Computed values

Ir (space group Fm-3m, cubic), cleavage along a (111) plane decorated with F interstitials, F areal density 3.91 nm⁻², i.e. 1 per 4 in-plane primitive cells, uncharged cell, interlayer spacing 2.22 Å at the cut by RPBE on rescaled r2SCAN geometries (remark: not checked against measurements; may be of another magnetic state) => change in the rigid work of separation per F atom (from the pure crystal's) -4.94 eV, peak traction (in rigid separation, estimated at r2SCAN's peak opening) 11.3 GPa, relative change in the peak traction (from the pure crystal's, estimated at r2SCAN's peak opening) -69.7 %